Computed values

Formula & Space group & Functional & Result \\
\hline
GaMnS$_{7}$Sm$_{3}$ & P6$_{3}$ & r2SCAN and HSE06 & second-order elastic constant C$_{11}$ 113 GPa; second-order elastic constant C$_{12}$ 35.5 GPa; second-order elastic constant C$_{13}$ 47.4 GPa; second-order elastic constant C$_{33}$ 84.5 GPa; second-order elastic constant C$_{44}$ 41.1 GPa \\
ordered Hg$_{0.25}$Cd$_{0.75}$Te & I$\bar{4}$2m & r2SCAN+rVV10 and r2SCAN & second-order elastic constant C$_{11}$ 53.3 GPa; second-order elastic constant C$_{12}$ 37.8 GPa; second-order elastic constant C$_{13}$ 37.8 GPa; second-order elastic constant C$_{33}$ 53.4 GPa; second-order elastic constant C$_{44}$ 19.4 GPa; second-order elastic constant C$_{66}$ 19.5 GPa \\